Simulation summary

At the CHGNet 0.3.0+D3(BJ) (machine-learned potential) level, ordered Sc0.6Al0.4N [#166] (+3% biaxial strain in the (0001) plane) shows a lowest Γ-point phonon frequency excluding acoustic modes (imaginary reported as negative) of 93.94 cm⁻¹.
According to MACE-MPA-0 (machine-learned potential), TiNb5W2Al4 intermetallic [#107] (+3.6% shear strain between [110] and [001]) (remark: doubtful: the cells may differ in a second way, such as a distortion that only some of them made, so their differences needn't come from the stated change) has a lowest Γ-point phonon frequency excluding acoustic modes (imaginary reported as negative) of -39.33 cm⁻¹.
At the PET-OMAD-S (machine-learned potential) level, Ga3PAsSb [#20] shows a lowest Γ-point phonon frequency excluding acoustic modes (imaginary reported as negative) of 62.44 cm⁻¹, a mean κ_lat (T = 300 K) of 16.69 W/m·K and an orientation-averaged phonon thermal conductivity at 300 K for isotopically pure material of 16.98 W/m·K.
At the r2SCAN+D3(BJ) level, InSe [C2/m] (-1.5% biaxial strain in the (100) plane) (remark: doubtful: it relaxed to a cell whose proportions differ from the given one's by over 8%) shows a lowest Γ-point phonon frequency excluding acoustic modes (imaginary reported as negative) of 60.28 cm⁻¹.
According to HSE06, SrLi2SiTe4 [I-42m] (+2.4% biaxial strain in the (001) plane, other dimensions held) has a lowest Γ-point phonon frequency excluding acoustic modes (imaginary reported as negative) of 51.42 cm⁻¹.
According to r2SCAN, kesterite-type Cu2ZnSnSe4 (-0.5% biaxial strain in the (100) plane) has a lowest Γ-point phonon frequency excluding acoustic modes (imaginary reported as negative) of 60.35 cm⁻¹.
At the PBEsol level, Be2PN3 [#36] (at 2.5 GPa) shows a lowest Γ-point phonon frequency excluding acoustic modes (imaginary reported as negative) of 315.6 cm⁻¹, a mean clamped-ion dielectric constant of 4.670 and an orientationally averaged refractive index in the long-wavelength limit of 2.161.
According to PBEsol, Al3GaO6 [Pc] (+2% uniaxial strain along [010]) has a lowest Γ-point phonon frequency excluding acoustic modes (imaginary reported as negative) of 158.7 cm⁻¹, a mean clamped-ion dielectric constant of 3.756 and an orientationally averaged refractive index in the long-wavelength limit of 1.938.
At the PET-MAD-S 1.6 (machine-learned potential) level, ordered Al2As0.5Sb0.5Bi [#10] shows a lowest Γ-point phonon frequency excluding acoustic modes (imaginary reported as negative) of 29.95 cm⁻¹.
At the PET-OMAD-S (machine-learned potential) level, barium scandium gold telluride (BaScAuTe3) [#11] shows a lowest Γ-point phonon frequency excluding acoustic modes (imaginary reported as negative) of 30.01 cm⁻¹.
At the SevenNet-0 (machine-learned potential) level, MnZnGa intermetallic [#129] shows a lowest Γ-point phonon frequency excluding acoustic modes (imaginary reported as negative) of 90.17 cm⁻¹.
At the PBEsol level, La6Cu3Ni [Amm2] shows a lowest Γ-point phonon frequency excluding acoustic modes (imaginary reported as negative) of -33.25 cm⁻¹.
At the MACE-MPA-0 (machine-learned potential) level, silver copper gold phosphide (Ag4CuAu3P4) [#121] shows a lowest Γ-point phonon frequency excluding acoustic modes (imaginary reported as negative) of -25.48 cm⁻¹.
At the PBEsol level, InYO2 [P63/mmc] shows a lowest Γ-point phonon frequency excluding acoustic modes (imaginary reported as negative) of 41.08 cm⁻¹.
At the r2SCAN level, L12 Ni3Fe (-3% uniaxial strain along [110]) shows a lowest Γ-point phonon frequency excluding acoustic modes (imaginary reported as negative) of 211.5 cm⁻¹.
According to PBEsol, ZrOSe [#129] has a lowest Γ-point phonon frequency excluding acoustic modes (imaginary reported as negative) of 148.0 cm⁻¹, a mean κ_lat (T = 300 K) of 14.99 W/m·K, a κL (⊥ c, 300 K) of 16.41 W/m·K, a κL,c(300 K) of 12.16 W/m·K and an orientation-averaged phonon thermal conductivity at 300 K for isotopically pure material of 16.23 W/m·K.